Simulation summary

monoclinic Sc₂MnFeCGe₂ (010) (Cm), 3.7 Å thick
functional: GGA-PBEsol
mean distance to the nearest neighbour: 2.058 Å
distance between the film's outermost nuclei: 2.562 Å
shortest distance between two atoms: 1.781 Å

cubic NbIr₃ (Pm-3m), niobium-site iron (Fe_Nb), substitution level 1/8
functional: r²SCAN
density of states within about 0.4 eV of the Fermi level: 0.461 states/eV per atom
spin polarisation near the Fermi level: 5.68 %
net spin moment of the cell: 4.484 μB
largest spin moment on one atom: 3.539 μB

cubic Sc₆Ga₂N (111) (Fm-3m), 20.1 Å thick
functional: HSEsol
remark: doubtful: it includes the strain energy of another functional's geometry
surface energy: 1.39 J/m²

InGaZnO4 (R3m), Mn substituting for Ga, 1 in 4
functional: GGA-PBEsol
net spin moment of the cell: 4 μB
largest spin moment on one atom: 3.250 μB

CsRb2Ag3As2 (R-3m)
functional: HSE
lattice constant a: 6.335 Å
lattice constant c: 22.03 Å
density: 5.058 g/cm³
mean distance to the nearest neighbour: 2.981 Å
mean distance from As to its 3 nearest neighbours: 2.551 Å

rhombohedral Ag₃Zn₂Al₆ (R-3m), aluminum-site tin (Sn_Al) (next to 9 Al and 3 Zn), substitution level 1/24
functional: r²SCAN
lattice constant a: 2.912 Å
lattice constant c: 73.15 Å
mean distance from the doped site to its 12 nearest neighbours: 2.906 Å
change in volume per atom: 1.512 %

tetragonal Hf₂Ti₂CN₃ (P4/mmm), carbon-site oxygen (O_C), substitution level 1/4
functional: SCAN
remark: doubtful: it includes the strain energy of another functional's geometry
substitution energy: -3.72 eV

rhombohedral Ba₂PtGa (R3m)
functional: PET-OMAD-S (machine-learned potential)
volume: 38.2 Å³ per atom

tetragonal BaAu₂BiSb (P4/nmm)
functional: GGA-PBEsol
density of states within about 0.2 eV of the Fermi level: 0.390 states/eV per atom

rhombohedral CsNdS₂ (R-3m)
functional: HLE17
largest spin moment on one atom: 2.985 μB

orthorhombic Pt₂Al (100) (Pnma), 10.8 Å thick
functional: LDA
work function: 4.99 eV

Pb3CdSSe3 (Cm), (010) surface, 4.2 Å film
functional: GGA-PBEsol
surface energy: 0.23 J/m²

rhombohedral RuNiCu₂ (R3m)
functional: GGA-PBEsol
bulk modulus: 216 GPa

TiAuAl (F-43m), (110) surface, 12.8 Å film
functional: HSE
calculated smallest direct gap: 0.358 eV

tetragonal ScRu₄Sn₃ (I4/mmm), tin-site aluminum (Al_Sn) (site 2 of 2), substitution level 1/12
functional: r²SCAN
lattice constant a: 4.495 Å
lattice constant c: 12.72 Å
mean distance from the doped site to its 8 nearest neighbours: 2.690 Å
change in volume per atom: -1.090 %

ScInSnF6 (P3)
functional: LDA
calculated band gap: 3.34 eV

monoclinic KRb₃AuBr₂Cl (Pm)
functional: GGA-PBEsol
volume: 37.8 Å³ per atom

La2PdGa (P4/mmm), (110) surface, 7.7 Å film
functional: HSE
remark: doubtful: it includes the strain energy of another functional's geometry
surface energy: 0.88 J/m²

rhombohedral LaH₂Cl (R-3m)
functional: r2SCAN+D4
energy of formation: -1.47 eV per atom

orthorhombic Ti₆CuAl₅ (Cmmm), neutral titanium vacancy (V_Ti) (next to 6 Al, 2 Cu and 4 Ti), relative to the pure elements, supercell of 36 atoms
functional: HSE
remark: doubtful: it includes the strain energy of another functional's geometry
defect formation energy: 2.13 eV

monoclinic Ca₃Sc₂HfAs₆ (010) (C2/m), 17.7 Å thick
functional: MACE-MPA-0 (machine-learned potential)
surface energy: 0.75 J/m²

trigonal CsNaPH (11-20) (P3m1), 10.2 Å thick
functional: GGA-PBEsol
ionization potential: 2.85 eV

rhombohedral Mn₃Cu₃Se₈ (R-3m)
functional: r²SCAN
density of states within about 0.4 eV of the Fermi level: 0.494 states/eV per atom
spin polarisation near the Fermi level: 39.53 %
largest spin moment on one atom: 3.661 μB

stannite CFTS (100), 5.4 Å thick
functional: HSE
remark: not the ground state
net moment: 0.50 μB per atom

orthorhombic TiTe₅ (Cmcm)
functional: r2SCAN+D3(BJ)
energy of formation: -0.40 eV per atom

ZrCuGe (I4/mmm), Ga substituting for Ge, 10% Ga
functional: r2SCAN+SOC
density of states within about 0.4 eV of the Fermi level: 0.360 states/eV per atom

Y6SiAs2Se3 (C2/m), neutral Se-on-As antisite, 36-atom cell
functional: HISS
density of states within about 0.4 eV of the Fermi level: 0.252 states/eV per atom

trigonal TiMo₃S₅Se₃ (P3m1), selenium-site phosphorus (P_Se) (site 3 of 3), substitution level 1/9
functional: r2SCAN+D3(BJ)
substitution energy: 1.37 eV

orthorhombic CsLi₂Sb (100) (Pmmn), 9.5 Å thick
functional: r²SCAN
electron affinity: 1.93 eV

BaMgS₂, slab model of the (001) surface, approximately 9 Å thick, indexed in the ordered unit cell, with Pb on the outermost Ba sites
functional: WC
electron affinity: 3.80 eV

trigonal RbGeSbBr₆ (11-20) (P312), 3.6 Å thick
functional: GGA-PBEsol
mean distance to the nearest neighbour: 2.689 Å
distance between the film's outermost nuclei: 3.725 Å
shortest distance between two atoms: 2.455 Å

rhombohedral Ti₃Pd₂Al₂ (R-3m)
functional: PBEsol+DMFT
largest lasting moment of a d shell in the paramagnet: 0.663 μB
largest instantaneous moment of a d shell: 1.749 μB